Simulation summary

low-cristobalite SiO2(101) carrying 4.9 single silanol (≡Si–OH) sites per nm², etch step (*CH2)SiF3 + HF(g) + H2O(g) → *CH3 + H2O(g) + SiF4(g) (HF breaking the last Si-C back bond, with H2O as the proton's relay), lateral cell size: 1.63 nm²
functional: transition-state theory on r2SCAN+rVV10
remark: this method missed its lab check on barriers
base-10 logarithm of the first-order rate constant in s⁻¹ for reaction of the adsorbed reactant at 25 °C: -15.2
base-10 logarithm of the first-order rate constant in s⁻¹ for reaction of the adsorbed reactant at 250 °C: -3.3
base-10 logarithm of the first-order rate constant in s⁻¹ for reaction of the adsorbed reactant at 600 °C: 3.0